Calculated properties

Compound	Case	Theory	Remark	Initial-state O 1s core-level shift (CLS) from the mean O binding energy in the defect-free film [eV]	Defect-induced initial-state shift in the O 1s binding energy of the same atom [eV]
reduced-density amorphous InGaZnO4 (ρ = 5.24 g cm⁻³)	O atom (bonded to 3 In; 3.63 Å from the defect) at interstitial H (charge -1; as a hydroxyl; nearest metals In at 2.4 Å, In at 2.5 Å, Zn at 2.6 Å, Zn at 2.8 Å and Ga at 3.1 Å)	DFT (r2SCAN)	not checked against measurements; a learned potential made the glass; metals trap two of the electrons, and in HSE06 such forms are almost never as stable as charge +1; includes a lasting rearrangement of the glass; without the cell's charged background, about 0.2 eV higher per unit of positive charge; with the core hole its sign may differ	-0.56	-0.18